{"compound": "amorphous Al2O3 sandwiched between TaN(001) electrodes", "system": "Ta atom (bonded to 6 N at 2.15 to 2.29 Å; 2.0 Å into the electrode from the electrode's outer plane) in a stack", "method": "r²SCAN ΔSCF", "remark": "atoms' shifts narrowly missed their lab check; one small model of the interface; the stack has a lower, rebuilt form", "Ta 4f chemical shift with respect to TaF5 vapour (solid's binding energy from the Fermi level, vapour's from the vacuum level) [eV]": -12.13, "Ta 4f CLS vs. mean BE inside the electrode [eV]": -0.36}